1. FePTe in P2₁/c, neutral vacancy on the Te sublattice, supercell of 36 atoms: DFT-PBEsol net spin magnetization integrated over the cell 0.000 Bohr magnetons, highest spin moment of any atom 0.383 Bohr magnetons
2. AsAuSr in P6₃/mmc, neutral vacancy on the As sublattice, 24-atom cell, μi = μi(pure element): r2SCAN+D4 (remark: doubtful) ΔEf 2.78 eV
3. AuBi₂La in P4/nmm, Ni incorporated on the Au sublattice, site fraction 1/8: DFT (r2SCAN) DOS within ~0.4 eV of EF 0.434 states/eV per atom
4. MoW₂(001) in I4/mmm, 9.4 Å thick film: HSE03 theoretical Eg 0.00 eV
5. Yb2MnS4 in Fd-3m, neutral Yb vacancy, 28-atom cell: DFT (r2SCAN) (remark: 4f moments left out) DOS within ~0.4 eV of EF 0.275 states/eV per atom, DOS spin polarization near EF 99.76 %, net spin magnetization integrated over the cell 17 Bohr magnetons, highest spin moment of any atom 4.177 Bohr magnetons
6. VSn in P6/mmm, (10-11) surface, 7.6 Å film: hybrid DFT (HSE06) DOS within ~0.2 eV of EF 0.430 states/eV per atom
7. CaIrO₆Sr₃ in R3̄c, Cl incorporated on the O sublattice, site fraction 1/24: DFT-PBEsol substitution energy E_sub 1.80 eV
8. Cu₂GaInTe₄ in I4̄2m, Ge incorporated on the Ga sublattice, site fraction 1/4: SOGGA (remark: doubtful: it includes the strain energy of another functional's geometry) substitution energy E_sub 1.08 eV
9. AlCu₂InTe₄ in I4̄, Hg incorporated on the In sublattice, site fraction 1/5: DFT (LDA) (remark: doubtful: it includes the strain energy of another functional's geometry) substitution energy E_sub 0.49 eV
10. Nb2WMo4 in R3m, Ta substituting for Nb (site 1 of 2), 1 in 8: vdW-DF3-opt2 DOS within ~0.4 eV of EF 0.524 states/eV per atom
11. La2Y2LuP5 in C2/m: SCAN DOS within ~0.4 eV of EF 0.088 states/eV per atom
12. TiV2Ru in F-43m, neutral Ti vacancy, 32-atom cell: DFT-PBEsol DOS within ~0.4 eV of EF 1.180 states/eV per atom
13. BeSb₂Si(110) in I4̄2d, 10.2 Å thick film: DFT (LDA) (remark: doubtful: it includes the strain energy of another functional's geometry) surface energy γ 0.99 J/m2
14. Sr2CoReO6 in P21/c, neutral Re vacancy, 40-atom cell, from the pure elements: WC (remark: not the ground state; doubtful: it includes the strain energy of another functional's geometry) ΔEf 5.06 eV
15. Pt2Si3 in P63/mmc, Re substituting for Pt, 25% Re: hybrid DFT (HSE06) DOS within ~0.4 eV of EF 0.324 states/eV per atom
16. Ni₂Sc₂Zn, film with its surfaces parallel to the (010) planes, ~8 Å thick, indexed on the ordered crystal's axes, outermost Ni replaced by Co: DFT-PBEsol DOS within ~0.2 eV of EF 0.778 states/eV per atom